Ba5Cd in C2/m | PET-OMat-S (machine-learned potential) | lowest Γ-point phonon frequency excluding acoustic modes (imaginary reported as negative) 27.16 1/cm
BaAg2Pd in Cmcm, -0.8% biaxial strain in the (100) plane | vdW-DF-cx | calculated band gap Eg 0.00 eV
Ti2Mo2C3N in R-3m | PBEsol+DMFT | calculated band gap Eg 0.00 eV
LaAu in Pnma | BEEF-vdW | E_f -0.81 eV/atom
Lu5Se4S in I4/mmm, -2% biaxial strain in the (001) plane | r2SCAN (remark: doubtful) | energy relative to the unstrained structure 11.38 meV atom⁻¹
In5N3As2 in R3m | PET-OMat-S (machine-learned potential) | E_f 0.13 eV/atom
InGa3AsSb3 in Amm2 | r²SCAN+D3(BJ) | average volume per atom 28.3 Å³ per atom
Cu3SbS4 in P-43m, P-43m order | r2SCAN | unit-cell edge length a 5.372 angstrom | D_calc 4.721 g/cm3 | mean nearest-neighbour distance 2.307 angstrom [observed: Cu3SbS4 (famatinite, I-42m): density = 4.635 g/cm³ (300 K)]
ZnAc2O4 in I4/mmm, -0.5% biaxial strain in the (001) plane | HSE06 | average volume per atom 14.7 Å³ per atom
alpha-arsenic, -2% uniaxial strain along [1-100] | rVV10 (remark: without LO-TO splitting) | highest optical phonon frequency at Γ 249 1/cm [observed: unstrained As (A7, R-3m): highest zone-centre phonon = 257 cm⁻¹ (A1g mode, approximate, Raman spectroscopy)]
BaSrScTiO6 in F-43m | AM05 (remark: doubtful: it includes the strain energy of another functional's geometry) | E_f -3.21 eV/atom
Ta4SnC2Se in P-6m2 | v2-sregTM | density of electronic states g(E) within roughly 0.2 eV on either side of the Fermi level 0.378 states/eV per atom
MgAg2MnO4 in P2/m | mBJ | largest atomic spin magnetic moment 2.588 μ_B
silver indium sulfide (AgInS2) in P-4m2 | PBEsol (remark: doubtful: the gap is so narrow that the bands may be crossed or inverted) | calculated band gap Eg 0.12 eV [observed: AgInS2 (chalcopyrite, I-42d): band gap = 1.9 eV (direct, at unspecified low temperature, electroreflectance)]
RaHg2P2 in P-3m1 | HSE06 (remark: doubtful: it includes the strain energy of another functional's geometry) | E_f -0.38 eV/atom
ZrTiTe4 in P2/m, -2% uniaxial strain along [001] | rev-vdW-DF2 (remark: doubtful) | density of electronic states g(E) within roughly 0.2 eV on either side of the Fermi level 0.379 states/eV per atom
MgCdZnHgS4 in Pmm2 | SCAN+rVV10 | average volume per atom 22.9 Å³ per atom
Ca2Co2SiN in Immm, -1% biaxial strain in the (010) plane | MACE-MPA-0 (machine-learned potential) | energy relative to the unstrained structure 1.417 meV atom⁻¹ | average in-plane stress (σxx + σyy)/2 (tensile > 0) -1.429 GPa
Mg4Ta2Pd3Ir3 in P4/mmm | PBEsol (remark: without LO-TO splitting) | highest optical phonon frequency at Γ 339 1/cm
AgSbF4 in P4/mmm | TASK | average electron effective mass 0.55 m_e
Bi2Te3 in P-3m1, +2% biaxial strain in the (0001) plane, other dimensions held | PBEsol+D3(BJ) | average electron effective mass 0.11 m_e [observed: unstrained Bi2Te3 (tetradymite, R-3m): electron mass = 0.58 m_e (density-of-states)]
Sr4Ir4Ga2PbGe in I4mm | r²SCAN-L | density of electronic states g(E) within roughly 0.4 eV on either side of the Fermi level 0.494 states/eV per atom
Mg2IrZnO6 in R3 | optB88-vdW | density of electronic states g(E) within roughly 0.2 eV on either side of the Fermi level 0.711 states/eV per atom
Rb2AgRuF6 in Fm-3m, on the lattice of Rb2KRuF6 | r2SCAN | mean nearest-neighbour distance 2.296 angstrom | average Ag-site bond length (6 nearest neighbors) 2.444 angstrom
C4H4N8 in P21/c, at 2 GPa | r²SCAN+D4 | calculated band gap Eg 2.35 eV
Co7Pt in Fmm2 | PET-OMat-S (machine-learned potential) | E_f -0.03 eV/atom
NiPdHg2 in P4/mmm | RPA@r²SCAN | E_f -0.03 eV/atom
V2NiAl2B2 in Cmmm | r2SCAN | calculated band gap Eg 0.00 eV
Zr3W2 in I4/mmm | HSE06 | arithmetic mean of the Voigt and Reuss shear moduli 31.94 GPa | E_VRH 87.43 GPa | elastic tensor component C11 185.9 GPa | elastic tensor component C12 103.9 GPa | elastic tensor component C13 90.58 GPa | elastic tensor component C33 109.6 GPa
Ti2Nb2Cr6CoNi in P2/m | HSEsol | calculated band gap Eg 0.00 eV
In4SSe3Te2 in R3m | r²SCAN+D3(BJ) | D_calc 6.110 g/cm3 | mean nearest-neighbour distance 2.751 angstrom | unit-cell edge length a 4.016 angstrom | c-axis lattice parameter 57.42 angstrom | mean first-shell distance at the In site 2.821 angstrom
MgZnSe2 in P4/mmm | PBEsol | elastic tensor component C13 45.32 GPa | elastic tensor component C33 129.4 GPa | elastic tensor component C44 38.72 GPa | Hill-averaged Poisson ratio 0.267 | aggregate compressional wave velocity VP 4.874 km s⁻¹ | vt (polycrystal) 2.748 km s⁻¹